Computed values

harmonic transition-state theory on RPBE//rev-vdW-DF2 gives the reaction N2H4* → 2 NH2* on Ru(10-15) precovered with 1.2 dmpd per nm² (1.69 nm² cell, dmpd: 2,4-dimethylpentadienyl) (remark: any barrier to entering the layer is left out) a log10 of the reaction probability per collision from the gas (300 °C, if the layer doesn't block it) of -0.2.